ωB97X-D3(BJ) predicts that the gas-phase oxidative addition WCp2 + HI → WHCp2I has an I···H separation in the product after cleavage of this bond of 2.97 Å, a BO_Mayer(I–H) of the broken bond in the product of 0.00, a W-I distance in the product (new bond) of 2.77 Å, a Mayer bond order of the new W-I bond in the product of 0.82, a W-H distance in the product (new bond) of 1.69 Å and a Mayer bond order of the new W-H bond in the product of 0.88. PBEsol ΔSCF on r2SCAN+rVV10 geometries predicts that a surface Ir atom (bonded to H and 9 Ir; 1.2 Å below the adsorbate-free surface's top heavy atom) beside intact adsorbed SiH3(NEt2) on Ir(111), with a quarter layer of O in fcc hollows (2×2) (coverage 0.98 per nm²) (remark: its lab check passed, but had no case like this; at best metastable, as a reacted form is lower) has an Ir 4f7/2 core-level binding energy (CLBE, Fermi-level reference, aligned to one measured peak) of 60.33 eV and an Ir 4f7/2 CLS relative to the substrate component of -0.47 eV. transition-state theory on rev-vdW-DF2//r2SCAN+rVV10 gives the etch step Cl2(g) → Cl (held as an anion, near the surface but with no covalent bond to it) + Cl (on the site's neighbour Si), with the surface's Si-Si parted, and Si-H formed (the first reaction of Cl2 near the Si-Si chain bond of (*Si)(*SiH)2SiH) on (110)-oriented silicon in which every top surface atom carries one H atom (1.25 nm² cell) (remark: r2SCAN+rVV10 missed its lab check on barriers; a lower path may exist; another bond may react more easily; the path was followed in a higher electronic state) a log₁₀ of the barrier-crossing rate (s⁻¹ per free site) from the gas phase at 25 °C and 1 Torr of -4.1, a log₁₀ of the barrier-crossing rate (s⁻¹ per free site) from the gas phase at 250 °C and 1 Torr of -0.8, a log₁₀ of the barrier-crossing rate (s⁻¹ per free site) from the gas phase at 600 °C and 1 Torr of 1.1, a log10(k/s⁻¹) for barrier crossing from the adsorbed state at 25 °C of 2.4 and a log10(k/s⁻¹) for barrier crossing from the adsorbed state at 250 °C of 6.9. ωB97M-V/SMD//B3LYP-D4 predicts that the third intermediate in the aqueous cleavage of the Si-O bond of Si(OH)2F-OH by HF with H3PO4 (3 further explicit waters, etchant at 1 mol/L, its parts already together, associative path; at this point: adduct) has a WBI of the Si–O bond to the leaving group of 0.41, an intrinsic atomic orbital (IAO) charge on the Si center of 1.99 e and an IAO charge on the leaving O of -0.71 e. HISS predicts that a Ge dangling bond back-bonded to three Ge atoms near the GeO₂/Ge(001) interface (1.5 Å into the Ge from interface 2, total charge 0, reaction: Ge-H + H2O → Ge-OH + H2) (remark: one path at one site in one model; not checked against measurements) has a forward barrier height of 2.18 eV. r2SCAN predicts that an O atom (neighbours Ga at 1.88 Å (which has 4 O), In at 2.10 Å (5 O), In at 2.12 Å (5 O); 3.07 Å from the defect) at an O vacancy holding one H (charge -1; as H on metal; the missing O was bonded to 2 In and 1 Ga; nearest metals Ga at 1.9 Å, In at 2.2 Å, In at 2.3 Å, In at 3.0 Å and In at 3.6 Å) in amorphous ternary oxide containing indium and gallium in a mole ratio of 2 to 1 (remark: such values missed their lab check; a learned potential made the glass; it may ionize in a larger cell; metals trap two of the electrons, and in HSE06 such forms are almost never as stable as charge +1; includes a lasting rearrangement of the glass) has a ¹⁷O C_Q of 4.40 MHz and an EFG asymmetry parameter η of 0.13. r2SCAN predicts that Ru_Sc substitutional defect at the Σ11 (113)/[11̄0] symmetric tilt GB in L1₂ Al₃Sc (0.9 solute atoms per nm²) has a closest Ru-Al approach of 2.50 Å, a closest Ru-Sc approach of 3.03 Å, a Bader charge of the Ru solute of -3.13 e and an additional expansion perpendicular to the boundary plane vs. the clean boundary of -0.07 Å. r2SCAN predicts that a Sc–Ta defect pair (ScZr–TaZr) in monoclinic zirconia (charge 0) has an average Bader charge of 2 O atoms 3.1 Å from the defect center (lower-valued of 2 types at that distance) of -1.31 e, a Bader charge of one O atom 3.1 Å from the defect center (higher value of the 2 types at that distance) of -1.26 e, a q_Bader(Zr) for one atom 3.2 Å from the defect center of 2.66 e, a q_Bader(O) for one atom 3.2 Å from the defect center of -1.29 e, a q_Bader(O) for one atom 3.7 Å from the defect center of -1.33 e and a q_Bader(O) for one atom 3.9 Å from the defect center of -1.35 e. HSE06-D3(BJ)//r2SCAN+rVV10 gives the reaction Al-O-H* + Zr(NMe2)4 → Al-O-Zr(NMe2)3* + HNMe2 (next cycle's ligand exchange; following O-H* + AlMe3 → O-AlMe2* + CH4 and then O-AlMe2* + H2O → O-AlMe(OH)* + CH4 and then O-AlMe(OH)* + H2O → O-Al(OH)2* + CH4; the grafted Al is bonded to one O and one OH of the surface) on (101)-oriented alpha-cristobalite SiO₂ with a silanol number of 4.9 OH/nm2 (all single silanols) (1.63 nm² cell) (remark: r2SCAN+rVV10 missed its lab check on barriers; a lower path may exist; other bonds change too; the starting surface has a lower form) a barrier height ΔE‡ referenced to the adsorbed reactant state of 0.59 eV, a ΔE‡ relative to separated reactants of -1.71 eV, a reverse barrier from the adsorbed products of 1.30 eV and an effective activation barrier E_eff (maximum height of any state above any preceding state, desorption included) of 1.77 eV. r2SCAN+rVV10//rev-vdW-DF2 gives CH₃CNC(CH)CH₂* dissociating to CH₂C(CH)N* + CH₃C* on Al/Cu-terminated θ-CuAl₂ (101) (remark: not checked against measurements) a ΔE_rxn (species adsorbed separately) of -0.64 eV. HSE06 predicts that a Nb–Sn defect pair (NbHf–SnHf) in monoclinic hafnium oxide (in its lowest form at each charge) (remark: not checked against measurements) has a V_rel (q = 0) of -1.3 Å³. PBE0-D3(BJ)//ωB97X-D3(BJ) predicts that the gas-phase dissociative ionization e⁻ + Rh(iPr-amd)(C2H4) → Rh(C2H4)⁺ + iPr-amd + 2 e⁻ (iPr-amd: N,N'-diisopropylacetamidinato) (remark: not checked against measurements) has a thermochemical threshold at 0 K of 10.21 eV. ωB97X-D3(BJ) predicts that the gas-phase ligand exchange MoF5 + SiH2I2 → MoF4I + SiH2FI has a Mo-I bond length in the first product (bond formed by the reaction) of 2.54 Å, a Mo-I Mayer BO (bond formed, product 1) of 1.31, a Hirshfeld charge q(Mo) in the first product of 0.90 e, an interatomic distance R(Si-F) of the newly created bond in the second product of 1.60 Å, a Mayer bond order of the new Si-F bond in the second product of 1.11 and a q(Si) (Hirshfeld, second product) of 0.39 e. r2SCAN gives a freestanding 0.64-nm-thick (111)-oriented thin film of cubic triniobium aluminide in No. 223 (9 atomic layers, both faces Al-terminated, 300 K, current along [10-1]) (remark: not checked against measurements) a ballistic conductance per unit width at E − EF = -0.2 eV of 3.61 G₀/nm, a ballistic conductance per unit width at E − EF = -0.1 eV of 3.34 G₀/nm, a ballistic conductance per unit width at E − EF = +0.1 eV of 2.42 G₀/nm and a ballistic conductance per unit width at E − EF = +0.2 eV of 2.27 G₀/nm. CCSD(T)//ωB97X-D3(BJ) gives the gas-phase dissociative ionization e⁻ + NiCl2(NHMe2) → NiCl2 + HNMe2⁺ + 2 e⁻ (remark: not checked against measurements) a thermochemical threshold at 0 K of 9.86 eV. r2SCAN on HSE06 geometries gives a La–Cu defect pair (La_Al–Cuᵢ) in α-alumina in No. 167 (charge +3, spin 1, about C1 symmetry, nucleus: O with 1 Cu at 1.87 Å, 3 Al at 1.89 to 2.11 Å and 1 La at 2.53 Å, 1.87 Å from the atom with the most spin) (remark: in a test radical the isotropic part was over 25% off the all-electron value) a ¹⁷O Fermi contact term of -21.9 MHz and an anisotropic ¹⁷O hyperfine coupling constant b (A∥ = a + 2b) of -17.4 MHz.